{"compound": "amorphous indium-zinc oxide (1:1 In:Zn)", "system": "In atom (bonded to 6 O; 2.65 Å from the defect) at interstitial H (charge -1; as a hydroxyl; nearest metals In at 2.5 Å, In at 2.7 Å, In at 2.8 Å, In at 2.8 Å and In at 3.1 Å)", "method": "DFT (r2SCAN)", "remark": "such values missed their lab check, which had only other elements; a learned potential made the glass; it may ionize in a larger cell; metals trap two of the electrons, and in HSE06 such forms are almost never as stable as charge +1", "QCC C_Q for In-115 [MHz]": 143, "ηQ": 0.16}
{"compound": "amorphous indium-zinc oxide (2:1 In:Zn)", "system": "In atom (bonded to 4 O; 2.57 Å from the defect) at interstitial H (charge +1; as a hydroxyl; nearest metals In at 2.6 Å, In at 2.6 Å, In at 2.6 Å, In at 2.7 Å and Zn at 2.8 Å)", "method": "DFT (r2SCAN)", "remark": "such values missed their lab check, which had only other elements; a learned potential made the glass; includes a lasting rearrangement of the glass; the sign means little, as η is near 1", "QCC C_Q for In-115 [MHz]": -396, "ηQ": 1}
{"compound": "a-InGaZnO (In:Ga:Zn = 4:1:1)", "system": "In atom (bonded to 6 O; to 5 O without the defect; 2.66 Å from the defect) at an O vacancy (charge +2; the missing O was bonded to 2 In and 1 Ga; nearest metals In at 2.0 Å, Ga at 2.1 Å, In at 2.7 Å, Zn at 3.1 Å and Ga at 3.1 Å)", "method": "LAK on r2SCAN geometries", "remark": "such values missed their lab check, which had only other elements; a learned potential made the glass", "QCC C_Q for In-115 [MHz]": -263}
{"compound": "amorphous indium-gallium oxide (2:1 In:Ga)", "system": "In atom (with a share of the trapped electrons; neighbours O at 2.06, 2.08, 2.29, 2.29 and 2.55 Å; nearest metal In at 2.83 Å; 2.67 Å from the defect) at interstitial H (charge -1; as a hydroxyl; nearest metals Ga at 2.5 Å, In at 2.6 Å, In at 2.7 Å, Ga at 2.8 Å and In at 3.5 Å)", "method": "HSE06 on r2SCAN geometries", "remark": "such values missed their lab check, which had only other elements; a learned potential made the glass; it may ionize in a larger cell; metals trap two of the electrons, and in HSE06 such forms are almost never as stable as charge +1", "QCC C_Q for In-115 [MHz]": 370, "ηQ": 0.61}
{"compound": "amorphous In-Ga oxide (In:Ga = 3:1)", "system": "In atom (neighbours O at 2.09, 2.14, 2.20, 2.28 and 2.51 Å; H at 1.86 Å; nearest metal In at 3.06 Å; 1.86 Å from the defect) at an O vacancy holding one H (charge +1; as H on metal; the missing O was bonded to 3 In and 1 Ga; nearest metals In at 2.0 Å, In at 2.4 Å, Ga at 2.5 Å, In at 2.6 Å and In at 2.8 Å)", "method": "HSE06 on r2SCAN geometries", "remark": "such values missed their lab check, which had only other elements; a learned potential made the glass; includes a lasting rearrangement of the glass", "QCC C_Q for In-115 [MHz]": 243, "ηQ": 0.55}
{"compound": "In₂O₃ in the amorphous phase", "system": "In atom (bonded to 5 O; 3.64 Å from the defect) at interstitial H (charge -1; as a hydroxyl; nearest metals In at 2.5 Å, In at 2.6 Å, In at 2.7 Å, In at 2.8 Å and In at 2.9 Å)", "method": "HSE06 on r2SCAN geometries", "remark": "such values missed their lab check, which had only other elements; a learned potential made the glass; it may ionize in a larger cell; metals trap two of the electrons, and in HSE06 such forms are almost never as stable as charge +1; includes a lasting rearrangement of the glass; the sign means little, as η is near 1", "QCC C_Q for In-115 [MHz]": -200}
{"compound": "a-InGaZnO (In:Ga:Zn = 10:1:1)", "system": "In atom (with a share of the trapped electrons; neighbours O at 2.17, 2.19, 2.20 and 2.39 Å; nearest metal In at 2.97 Å; 1.95 Å from the defect) at an O vacancy with one H 3.6 Å away (charge -1; as H on metal; the missing O was bonded to 3 In and 1 Zn; the metals nearest to the vacant site are In at 1.7 Å, In at 2.0 Å, In at 2.3 Å, In at 3.5 Å and In at 3.9 Å)", "method": "LAK on r2SCAN geometries", "remark": "such values missed their lab check, which had only other elements; a learned potential made the glass; it may ionize in a larger cell; metals trap two of the electrons, and in HSE06 such forms are almost never as stable as charge +1", "QCC C_Q for In-115 [MHz]": -245, "ηQ": 0.69}
{"compound": "amorphous indium-zinc oxide (5:1 In:Zn)", "system": "In atom (bonded to 6 O; 3.15 Å from the defect) at interstitial H (charge -1; as H on metal; nearest metals In at 1.8 Å, Zn at 1.9 Å, In at 2.8 Å, Zn at 2.9 Å and In at 2.9 Å)", "method": "HSE06 on r2SCAN geometries", "remark": "such values missed their lab check, which had only other elements; a learned potential made the glass; usually not the lowest form at this charge", "QCC C_Q for In-115 [MHz]": -368}
{"compound": "amorphous indium-gallium oxide (1:1 In:Ga)", "system": "In atom (bonded to 6 O at 2.08 to 2.49 Å), quenched sample no. 6, free of defects", "method": "LAK on r2SCAN geometries", "remark": "such values missed their lab check, which had only other elements; a learned potential made the glass", "QCC C_Q for In-115 [MHz]": -213}
{"compound": "amorphous indium-gallium oxide (1:2 In:Ga)", "system": "In atom (bonded to 5 O; 3.62 Å from the defect) at an O vacancy with one H 4.3 Å away (charge +1; as H on metal; the missing O was bonded to 1 In and 2 Ga; the metals nearest to the vacant site are Ga at 1.9 Å, In at 2.0 Å, Ga at 2.3 Å, In at 2.9 Å and Ga at 3.5 Å)", "method": "HSE06 on r2SCAN geometries", "remark": "such values missed their lab check, which had only other elements; a learned potential made the glass; the sign means little, as η is near 1", "QCC C_Q for In-115 [MHz]": 117}
{"compound": "a-InGaZnO (In:Ga:Zn = 2:3:1)", "system": "In atom (bonded to 5 O; to 6 O without the defect; 2.51 Å from the defect) at an O vacancy (charge +2; the missing O was bonded to 2 In and 1 Ga; nearest metals In at 1.7 Å, Ga at 2.1 Å, In at 2.5 Å, Ga at 2.8 Å and Zn at 3.0 Å)", "method": "HSE06 on r2SCAN geometries", "remark": "such values missed their lab check, which had only other elements; a learned potential made the glass; includes a lasting rearrangement of the glass", "QCC C_Q for In-115 [MHz]": 346}
{"compound": "a-InGaZnO (In:Ga:Zn = 3:2:1)", "system": "In atom (bonded to 6 O; 3.94 Å from the defect) at interstitial H (charge +1; as a hydroxyl; nearest metals Ga at 2.4 Å, In at 2.6 Å, Ga at 2.7 Å, Ga at 3.1 Å and Ga at 3.2 Å)", "method": "HSE06 on r2SCAN geometries", "remark": "such values missed their lab check, which had only other elements; a learned potential made the glass; includes a lasting rearrangement of the glass", "QCC C_Q for In-115 [MHz]": -152}
{"compound": "low-density a-InGaZnO₄ model with ρ = 5.24 g·cm⁻³", "system": "In atom (bonded to 5 O; 3.89 Å from the defect) at an O vacancy (charge +2; the missing O was bonded to 1 In and 2 Ga; nearest metals Ga at 2.0 Å, In at 2.6 Å, Zn at 2.8 Å, Ga at 2.8 Å and Ga at 3.2 Å)", "method": "HSE06 on r2SCAN geometries", "remark": "such values missed their lab check, which had only other elements; a learned potential made the glass; includes a lasting rearrangement of the glass", "QCC C_Q for In-115 [MHz]": 251}
{"compound": "a-InGaZnO (In:Ga:Zn = 5:1:6)", "system": "In atom (bonded to 5 O at 2.06 to 2.43 Å), quenched sample no. 7, free of defects", "method": "r2SCAN with semicore states", "remark": "such values missed their lab check, which had only other elements; a learned potential made the glass", "QCC C_Q for In-115 [MHz]": 80}
{"compound": "amorphous In-Ga-Zn oxide (In:Ga:Zn = 3:1:1)", "system": "In atom (bonded to 6 O; 3.81 Å from the defect) at an O vacancy holding two H (charge +2; as one H on metal and a hydroxyl; the missing O was bonded to 2 In and 1 Ga; nearest metals Ga at 1.7 Å, In at 2.3 Å, In at 2.9 Å, In at 3.3 Å and Zn at 3.4 Å)", "method": "LAK on r2SCAN geometries", "remark": "such values missed their lab check, which had only other elements; a learned potential made the glass; includes a lasting rearrangement of the glass", "QCC C_Q for In-115 [MHz]": -245}
{"compound": "a-InGaZnO (In:Ga:Zn = 1:2:1)", "system": "In atom (bonded to 5 O; 2.86 Å from the defect) at interstitial H (charge +1; as a hydroxyl; nearest metals Zn at 2.2 Å, Zn at 2.6 Å, Ga at 2.7 Å, Ga at 2.8 Å and In at 2.9 Å)", "method": "DFT (r2SCAN)", "remark": "such values missed their lab check, which had only other elements; a learned potential made the glass; the sign means little, as η is near 1", "QCC C_Q for In-115 [MHz]": 307, "ηQ": 0.97}